Simulation summary

trigonal Cu5Ir4Ni (P3m1) was studied in HISS, where its net magnetic moment equals 0.24 μB per atom.